When YSc₄AlIn₂N₈ (space group Pm) is calculated with r2SCAN+rVV10 (remark: doubtful: it includes the strain energy of another functional's geometry), the alloy formation enthalpy from the Pm parent compounds YSc₄In₃N₈ and YSc₄Al₃N₈ is 10.94 meV/atom.